Computed values

Crystal  Space group  Case  Functional  Surface energy γ [J m⁻²]
TaNbC2  P-6m2  (11-20) surface, 9.1 Å film  DFT (PBEsol)  2.76